First-principles data

Compound & Space group & Case & Theory & Remark & Surface energy [J/m²] & expt. \\
\hline
Bi1 Br1 Cd1 S2 & C2/m, no. 12 & (100) surface, 6.6 Å thick film & MACE-MPA-0+D3(BJ) (machine-learned potential) & - & 0.63 & - \\
vacancy-ordered double perovskite Cs2PbCl6 & Fm-3m & (111) surface, 12.5 Å film & DFT (PBEsol) & doubtful: it includes the strain energy of another functional's geometry & 0.06 & - \\
Al1 Cu3 In2 O6 & C2/m, no. 12 & (100) surface, 7.1 Å thick film & DFT (PBE) & - & 1.59 & - \\
dhcp Al & - & (0001) surface, 7.1 Å thick film & DFT (PBE) & - & 0.79 & Al (Fm-3m): mean surface energy = 0.98 J/m² (solid-vapor surface) \\
Co1 Ge1 Ni1 Si1 & P2$_{1}$, no. 4 & (100) surface, 4.6 Å thick film & DFT (PBEsol) & doubtful: it includes the strain energy of another functional's geometry & 1.40 & - \\
α-WP$_{2}$ & - & (100) surface, 7.4 Å thick film & DFT (PBEsol) & - & 1.82 & - \\
Al1 Ga2 In1 S6 & Cm, no. 8 & (010) surface, 3.7 Å thick film & PET-OMAD-S (machine-learned potential) & - & 0.42 & - \\
Hg4 S2 Se1 Te1 & Cm, no. 8 & (010) surface, 6.5 Å thick film & DFT-LDA & doubtful: it includes the strain energy of another functional's geometry & 0.40 & - \\
Co1 Hf1 Ni1 Si2 & I-4m2, no. 119 & (100) surface, 5.6 Å thick film & r2SCAN meta-GGA & doubtful & 2.54 & - \\
rock-salt PbS & - & (001) surface, 9.0 Å thick film & DFT (PBEsol) & - & 0.33 & - \\
cryolite-type Na$_{3}$ScCl$_{6}$ & - & (010) surface, 10.8 Å thick film & MACE-MPA-0 (machine-learned potential) & - & 0.28 & - \\
Bi1 Rb3 & P6$_{3}$/mmc, no. 194 & (0001) surface, 17.4 Å thick film & r2SCAN meta-GGA & doubtful: it includes the strain energy of another functional's geometry & 0.18 & - \\
Ag1 Au1 & Pmmn, no. 59 & (010) surface, 6.1 Å thick film & revPBE & doubtful: it includes the strain energy of another functional's geometry & 0.61 & - \\
Bi2 O6 Zn1 & P4$_{2}$/mnm, no. 136 & (001) surface, 14.9 Å thick film & WC & doubtful: it includes the strain energy of another functional's geometry & 1.78 & - \\
In1 S2 Ta1 & P-6m2, no. 187 & (11-20) surface, 8.2 Å thick film & DFT (PBEsol) & - & 1.33 & - \\
Ga2 Zr3 & P4/mbm, no. 127 & (100) surface, 11.0 Å thick film & DFT-LDA & doubtful: it includes the strain energy of another functional's geometry & 2.31 & - \\
Al3As2Sb & Imm2 & (100) surface, 8.3 Å film & PBEsol+D3(BJ) & doubtful: it includes the strain energy of another functional's geometry & 0.99 & - \\
WMo2N3 & P-6m2 & (11-20) surface, 8.5 Å film & DFT (PBEsol) & - & 2.20 & - \\
Ti1 W1 & Cmmm, no. 65 & (010) surface, 9.1 Å thick film & DFT (PBE) & - & 2.43 & - \\
VAu4 & I4/m & (110) surface, 9.2 Å film & DFT (PBE) & - & 1.02 & - \\
NaCl-type TlBr & - & (001) surface, 10.2 Å thick film & DFT (PBE) & - & 0.07 & - \\
Ge1 N2 O1 Si1 & Cm, no. 8 & (010) surface, 6.0 Å thick film & DFT (PBE) & - & 1.75 & - \\
fluorite-type Al$_{2}$Cu & - & (110) surface, 12.2 Å thick film & PBEsol+D3 & doubtful: it includes the strain energy of another functional's geometry & 1.74 & - \\
Li2SbNbO6 & Amm2 & (010) surface, 13.3 Å film & PW91 & doubtful: it includes the strain energy of another functional's geometry & 0.11 & - \\